First-principles data

r2SCAN with HSE06 band edges gives a Ga-on-Hg antisite in tetragonal AgHg₂GaS₄ in I4̄2m a charge-state transition level (0/+1) referenced to the VBM of 1.18 eV and a charge-state transition level (0/+1) under the CBM of 0.01 eV. HSE06 hybrid DFT predicts that substitutional N on the O site in KTP-type KSnO(PO₄) (4a (0.01, 0.49, 0.42)) has a charge-state transition level (+1/+2) referenced to the VBM of 1.10 eV, a charge-state transition level (+1/+2) under the CBM of 4.08 eV, a charge-state transition level (0/+1) referenced to the VBM of 1.66 eV, a charge-state transition level (0/+1) under the CBM of 3.52 eV, a charge-state transition level (-1/0) referenced to the VBM of 2.58 eV and a charge-state transition level (-1/0) under the CBM of 2.60 eV. HSE06 hybrid DFT predicts that Be on Si's site in Cu2BeSiS4 in I-42m has a charge-state transition level (-1/0) referenced to the VBM of 0.45 eV, a charge-state transition level (-1/0) under the CBM of 2.26 eV, a charge-state transition level (-2/-1) referenced to the VBM of 0.83 eV and a charge-state transition level (-2/-1) under the CBM of 1.88 eV. HSE06 hybrid DFT predicts that a Sc–P defect pair (Sc_Si–P_Si) in 4H-silicon carbide has a charge-state transition level (0/+1) referenced to the VBM of 0.17 eV and a charge-state transition level (0/+1) under the CBM of 2.97 eV. HSE06 hybrid DFT predicts that substitutional Si on the Ga site in orthorhombic InGaN₂ in Pmc2₁ has a charge-state transition level (0/+1) referenced to the VBM of 1.57 eV and a charge-state transition level (0/+1) under the CBM of 0.01 eV. HSE06 hybrid DFT predicts that a vacancy–Cl defect pair (V_S–Cl_S) in zinc-blende ZnS (remark: the host may rearrange around Cl_S–v_S(0); the host may rearrange around Cl_S–v_S(-1)) has a charge-state transition level (-1/0) referenced to the VBM of 2.72 eV and a charge-state transition level (-1/0) under the CBM of 0.65 eV. PBE0 gives a zinc divacancy (V_Zn–V_Zn) in ZnO (zinc(II) oxide) (remark: the host may rearrange around v_Zn–v_Zn(-1)) a charge-state transition level (-3/-1) referenced to the VBM of 2.02 eV. HSE06 hybrid DFT predicts that interstitial O in baryte (barium sulfate) has a charge-state transition level (+1/+2) referenced to the VBM of 0.34 eV, a charge-state transition level (+1/+2) under the CBM of 7.78 eV, a charge-state transition level (0/+1) referenced to the VBM of 1.35 eV, a charge-state transition level (0/+1) under the CBM of 6.77 eV, a charge-state transition level (-1/0) referenced to the VBM of 3.26 eV and a charge-state transition level (-1/0) under the CBM of 4.85 eV. HSE06 hybrid DFT predicts that an Y–Al defect pair (Y_Ti–Al_Ti) in anatase (titania) (remark: the host may rearrange around Al_Ti–Y_Ti(+1); a lower state of Al_Ti–Y_Ti(+1) may be missing) has a charge-state transition level (0/+1) referenced to the VBM of 0.84 eV and a charge-state transition level (0/+1) under the CBM of 2.81 eV. HSE06 hybrid DFT gives a P-on-Al antisite in orthorhombic Sr₃AlP₃ in Cmce a charge-state transition level (0/+2) referenced to the VBM of 0.98 eV, a charge-state transition level (0/+2) under the CBM of 0.81 eV, a charge-state transition level (-1/0) referenced to the VBM of 1.74 eV and a charge-state transition level (-1/0) under the CBM of 0.06 eV. r2SCAN+rVV10 with HSE06 band edges predicts that a S-on-Al antisite in tetragonal AlPS₄ (aluminum thiophosphate) in P4̄2c has a charge-state transition level (-1/0) referenced to the VBM of 1.51 eV and a charge-state transition level (-1/0) under the CBM of 2.22 eV. HSE06 hybrid DFT predicts that substitutional F on the S site in trigonal Mo₂SeS₃ in P3m1 (1a (0, 0, 0.37)) (remark: further charges may be stable) has a charge-state transition level (0/+1) referenced to the VBM of 0.72 eV and a charge-state transition level (0/+1) under the CBM of 0.45 eV. HSE06 hybrid DFT predicts that substitutional Ni on the vanadium site in monoclinic Ca₂V₂O₇ (calcium pyrovanadate) in C2/m has a charge-state transition level (+1/+2) referenced to the VBM of 0.92 eV, a charge-state transition level (+1/+2) under the CBM of 3.86 eV, a charge-state transition level (0/+1) referenced to the VBM of 1.63 eV, a charge-state transition level (0/+1) under the CBM of 3.15 eV, a charge-state transition level (-1/0) referenced to the VBM of 1.88 eV and a charge-state transition level (-1/0) under the CBM of 2.90 eV. r2SCAN with HSE06 band edges predicts that Ba on Sr's site in rock-salt SrO in Fm-3m has a charge-state transition level (0/+1) referenced to the VBM of 0.56 eV and a charge-state transition level (0/+1) under the CBM of 4.24 eV. r2SCAN with HSE06 band edges gives Sr on Ag's site in Ag2Al2SeS3 in C2 a charge-state transition level (0/+1) referenced to the VBM of 2.86 eV and a charge-state transition level (0/+1) under the CBM of 0.05 eV. r2SCAN+rVV10 with HSE06 band edges predicts that La vacancy in LaPdBi in F-43m has a charge-state transition level (-1/0) referenced to the VBM of 0.01 eV, a charge-state transition level (-1/0) under the CBM of 0.47 eV, a charge-state transition level (-2/-1) referenced to the VBM of 0.04 eV, a charge-state transition level (-2/-1) under the CBM of 0.44 eV, a charge-state transition level (-3/-2) referenced to the VBM of 0.08 eV and a charge-state transition level (-3/-2) under the CBM of 0.40 eV.